Calculated properties

According to r2SCAN0, ordered Na0.5Li0.5BF4 [Ima2, orthorhombic] has a calculated smallest direct band-gap energy Eg,dir of 12.04 eV, a volumetric mass density of 2.54 g/cc and an energy above the lowest-energy combination of other phases of 20 meV atom⁻¹.

At the DFT (r2SCAN) level, orthorhombic AlO3Yb shows a volumetric mass density of 8.27 g/cc, an energy above the lowest-energy combination of other phases of 23 meV atom⁻¹ and a cohesive energy (E_coh) of 6.23 eV atom⁻¹.

At the r2SCAN+rVV10 level, Ag2CsF5 [C2/c, monoclinic] shows a magnetic moment of 0.00 μ_B/atom.

According to DFT (r2SCAN), BCoNU [P4/nmm, tetragonal] has a maximum local moment m_max of 1.34 μ_B, a saturation magnetisation μ_0M_s of 0.00 T, a magnitude of the spin polarisation of the Fermi-level density of states of 0.0 % and a min(E_non-FM) − EFM of -33 meV per magnetic atom.

At the r2SCANh level, Ca2MgMoO6 [P21/c] shows a formation enthalpy of -2.88 eV atom⁻¹.

According to DFT (r2SCAN), F6Mn2Zn [C2/m, monoclinic] has a V/N of 12.6 Å³/atom.

According to r2SCAN+D4, F3Sb [Pnma, orthorhombic] has a formation enthalpy of -2.49 eV atom⁻¹. Experimentally, F3Sb (Ama2) has a formation enthalpy of -909 kJ/mol (298 K).

At the r2SCAN+rVV10 level, Cu5KS3 [Pmma, orthorhombic] shows a volumetric mass density of 4.88 g/cc and a cohesive energy (E_coh) of 3.87 eV atom⁻¹.

At the r2SCAN+rVV10 level, β-NOTa shows a volumetric mass density of 11.02 g/cc, an energy above the lowest-energy combination of other phases of -81 meV atom⁻¹ and a cohesive energy (E_coh) of 7.57 eV atom⁻¹.

At the DFT (r2SCAN) level, FeNa5O3 [Cmc21, orthorhombic] shows a maximum local moment m_max of 2.50 μ_B, a saturation magnetisation μ_0M_s of 0.00 T and a min(E_non-FM) − EFM of -6 meV per magnetic atom.

At the PBEsol+DMFT at 600 K with a fixed double counting, paramagnetic level, Co7Ni [Im-3m, cubic] (double counting: fixed, kelvin: 600) shows an Eg (DMFT, paramagnetic) of 0.0 eV, a mass renormalisation factor within DMFT of 3.6, a DMFT-calculated electronic heat capacity coefficient per f.u. of 359.9 mJ/(mol K²), a largest dynamically screened local magnetic moment along a single axis in the paramagnetic phase (DMFT) of 1.2 μ_B and a largest equal-time local moment along one axis in DMFT of 1.73 μ_B.

At the DFT-PBE level, AlLiNiSi [F-43m, cubic] shows a formation enthalpy of -0.38 eV atom⁻¹.